At the r²SCAN level, SrAg2SiS4 in I-42m shows a magnetic moment of 0.0 μB/atom. At the r²SCAN level, Co2Ni4Cu in R-3m (remark: the magnetic order is undecided) shows a magnetic moment of 0.9 μB/atom.